compound; space group; method; remark; result
BaLiCu2; R3m; r2SCAN+D3(BJ); -; formation energy per atom 0.08 eV atom⁻¹
Ag3BiS4; I-42m; HSE; doubtful; calculated band gap 0.24 eV
AgCd2GaSe3S; Cm; r²SCAN; doubtful; "relative permittivity ε_r (electronic contribution, averaged over directions) 6.731; orientationally averaged refractive index in the long-wavelength limit 2.594"
Ag2Au2Br3Cl5; P1; HSE06+D3(BJ); -; volume per atom 25.2 Å3/atom